With a learned potential, on a structure that it relaxed and DFT didn't, we obtain for ZnMnO2 (Pmc2_1) (partner: Pt(111), face: (1 0 0)) a work of adhesion to Pt(111) from a machine-learning potential (structure relaxed with the potential, not with DFT) of 1.83 J/m².